First-principles data

[HSE06-D3(BJ)//r2SCAN+rVV10] H-saturated Si(100)-(2×1) dimer surface, one H per dimer atom, reaction Si-H* + Ni(acac)2 → Si-Ni(acac)* + Hacac (ligand exchange on a hydrogen-ended surface), 1.18 nm² cell (remark: not checked against measurements): overall kinetic barrier for reaction and desorption (largest cumulative climb between any state and a later one) = 1.56 eV
[rev-vdW-DF2] CH₃CH₂OH on the Rh(111) surface at a hexafluoroacetylacetonate precoverage of 1.3 nm⁻², 1.57 nm² cell, hfac: hexafluoroacetylacetonate: minimum bond length from adsorbed-species oxygen to surface rhodium = 2.15 Å, longest carbon-hydrogen bond length in the adsorbate = 1.11 Å, C-C bond length of the adsorbed species = 1.51 Å, internal C-O bond length of the adsorbate = 1.46 Å, internal O-H bond length of the adsorbate = 1.00 Å
[r2SCAN+rVV10] amorphous-phase Zn₂SiO₄, reaction Zn-O + CH3OH → Zn-OCH3 + H-O of one molecule with one Zn-O bond, at one 1.97 Å bond picked as typical, with the attacked Zn bonded to 4 O, and the leaving O to 1 Si and 2 Zn at angles of 117° and 130° to the bond, before the molecule comes (remark: a learned potential made the glass): Bader charge on Zn at the site of attack = 1.36 e, Bader effective charge of the departing O atom = -1.46 e
[rev-vdW-DF2] reaction CH₃N(CH)CH₃* → N(CH₃)₂* + CH* on Al/Cu-terminated θ-CuAl₂(101) (remark: not checked against measurements): energy of reaction with all species adsorbed separately = -0.52 eV
[r2SCAN on HSE06 geometries] wurtzite gallium mononitride, point defect Au_Ga, charge -1, spin 1/2, about C3v symmetry: spin population summed over all Au atoms = 0.39 electrons, spin population summed over all Ga atoms = 0.01 electrons, spin population summed over all N atoms = 0.59 electrons
[r²SCAN] beta-gallium sesquioxide, Al_Ga–Mg_Ga pair, charge -1, on the Ga site with 6 O at 1.94 to 2.08 Å, atom: Mg with 6 O at 1.98 to 2.15 Å, part of the defect: ground-state partial charge on magnesium from Bader analysis = 1.69 e
[r²SCAN] amorphous multicomponent oxide with In, Ga and Zn cations in a mole ratio of 2:3:1, O atom (bonded to 3 In and 1 Zn; 3.34 Å from the defect) at an O vacancy with one H 2.6 Å away (charge -1; as H on metal; the missing O was bonded to 3 In; the metals nearest to the vacant site are In at 1.5 Å, In at 2.0 Å, In at 2.3 Å, Ga at 3.1 Å and Zn at 3.2 Å) (remark: such values missed their lab check; a learned potential made the glass; metals trap two of the electrons, and in HSE06 such forms are almost never as stable as charge +1): nuclear quadrupole coupling constant C_Q of ¹⁷O = -2.29 MHz, EFG tensor asymmetry = 0.42
[r²SCAN] 4H-carborundum (P6₃mc), S_C–Fᵢ pair, 4H polytype, charge 0, Cs symmetry, atom: the defect's F, with 3 Si, 1 S and 4 C as neighbours: ω_E (stiffest axis, all other atoms clamped) = 465 cm⁻¹, middle principal Einstein frequency of the atom with the rest of the lattice held fixed = 445 cm⁻¹, ν̃_E (softest axis, all other atoms fixed) = 432 cm⁻¹